DFT results

Calculations on ScVP$_{2}$O$_{8}$ in C2/m with r2SCAN+D3(BJ) yield a highest spin moment of any atom of 1.623 Bohr magnetons.

With hybrid DFT (HSE06), we obtain for the indium cobalt fluoride InCoF$_{6}$ in R$\bar{3}$ a highest spin moment of any atom of 3.336 Bohr magnetons.